compound	symmetry	method	result
trigonal ZnO	P3m1, #156	r2SCAN with spin–orbit coupling	valence spin splitting 0.00 meV; conduction spin splitting 0.00 meV
tetragonal Ca$_{2}$Pt$_{4}$AlSn$_{3}$	P-4m2, #115	r2SCAN meta-GGA	interband ε2 (3 eV) 6.6; interband ε2 (5 eV) 6.6
tetragonal FeCoRhPt	I-4m2, #119	r2SCAN meta-GGA	resistivity times mean free path along worst axis 10.4 ×10⁻¹⁶ Ω m²; spin polarisation of current 44 %
tetragonal BaSr$_{2}$In$_{2}$	P4/mbm, #127	r2SCAN meta-GGA	elastic constant (C11) 32.7 GPa; elastic constant (C12) 21.7 GPa; elastic constant (C13) 20.1 GPa; elastic constant (C33) 22.6 GPa; elastic constant (C44) 13.9 GPa; elastic constant (C66) 22.7 GPa
monoclinic Li$_{2}$InGaO$_{4}$	P2/m, #10	r2SCAN meta-GGA	formation energy -2.02 eV per atom
tetragonal MgAu$_{2}$F$_{8}$	I-4, #82	r2SCAN meta-GGA	electron density of states mass 5.1 m_e; effective density of conduction states at 300 K 2.9e+20 per cm³; distance to the next conduction band 0.11 eV; hole mass 16 m_e; hole density of states mass 15 m_e; effective density of valence states at 300 K 1.5e+21 per cm³
monoclinic Ti$_{2}$NiPtSn$_{2}$	Pm, #6	r2SCAN meta-GGA	mean Bader basin volume (Ti) 11.2 Å³; mean Bader basin volume (Ni) 17.6 Å³; mean Bader basin volume (Pt) 26.0 Å³; mean Bader basin volume (Sn) 22.5 Å³
tetragonal Nb$_{4}$Ni$_{4}$Si$_{7}$	I4/mmm, #139	HSE06 hybrid DFT	computed band gap 0.00 eV